Calculated properties

According to r2SCAN, In2AgCa8 in C2/m has a ⟨q_Bader⟩(Ca) of 1.19 e, a ⟨q_Bader⟩(Ag) of -3.27 e and a ⟨q_Bader⟩(In) of -3.11 e.

According to r2SCAN, RhNiCa2Ge2 in P-4m2 has a ⟨q_Bader⟩(Ca) of 1.33 e, a ⟨q_Bader⟩(Ni) of -0.25 e, a ⟨q_Bader⟩(Rh) of -0.81 e and a ⟨q_Bader⟩(Ge) of -0.80 e.

According to r2SCAN+U, UTh4O10 in R-3m has a ⟨q_Bader⟩(Th) of 2.77 e, a ⟨q_Bader⟩(U) of 2.64 e and a ⟨q_Bader⟩(O) of -1.37 e.

At the r2SCAN level, PtPdLi2H6 in R-3 shows a ⟨q_Bader⟩(Li) of 0.91 e, a ⟨q_Bader⟩(Pd) of -0.15 e, a ⟨q_Bader⟩(Pt) of -0.26 e and a ⟨q_Bader⟩(H) of -0.24 e.

According to r2SCAN, ZnCuPtBa in R3m has a ⟨q_Bader⟩(Ba) of 1.25 e, a ⟨q_Bader⟩(Pt) of -1.25 e, a ⟨q_Bader⟩(Cu) of -0.20 e and a ⟨q_Bader⟩(Zn) of 0.21 e.

At the r2SCAN+rVV10 level, NpCs2S2Cl2 in I4/mmm shows a ⟨q_Bader⟩(Cs) of 0.84 e, a ⟨q_Bader⟩(Np) of 2.10 e, a ⟨q_Bader⟩(S) of -1.12 e and a ⟨q_Bader⟩(Cl) of -0.77 e.

According to r2SCAN, Cd2LiK3H8 in P-3m1 has a ⟨q_Bader⟩(K) of 0.82 e, a ⟨q_Bader⟩(Li) of 0.89 e, a ⟨q_Bader⟩(Cd) of 0.53 e and a ⟨q_Bader⟩(H) of -0.55 e.

At the r2SCAN level, Y12Co6In in Im-3 shows a ⟨q_Bader⟩(Y) of 1.25 e, a ⟨q_Bader⟩(Co) of -1.85 e and a ⟨q_Bader⟩(In) of -2.52 e.